Crystal; System; Method; Remark; Result
isolated neutral Mg–Ti atom pair; lowest electronic state found, relative to the separate atoms; scalar-relativistic LDA; not checked against measurements; "pair interaction energy at an interatomic distance of 1.6 Å 6.154 eV; pair interaction energy at an interatomic distance of 1.8 Å 2.824 eV; pair interaction energy at an interatomic distance of 2 Å 1.014 eV; pair interaction energy at an interatomic distance of 2.2 Å 0.002 eV; pair interaction energy at an interatomic distance of 2.4 Å -0.536 eV; pair interaction energy at an interatomic distance of 2.6 Å -0.776 eV"
aminated monoclinic HfO₂(001) with 3.8 × 10¹⁴ cm⁻² bridging NH₂ and 3.8 × 10¹⁴ cm⁻² bridging OH; "Mo atom (in ClMoO2; bonded to 2 O and Cl, and to 2 O and N of the surface) of the adsorbed product of the step N-H* + MoO2Cl2 → N-MoO2Cl* + HCl, coverage 0.95 per nm²"; r²SCAN+rVV10; "the surface is metastable, as it has a lower form; the product may have lower forms"; height h above the top non-H atom of the adsorbate-free slab 0.9 Å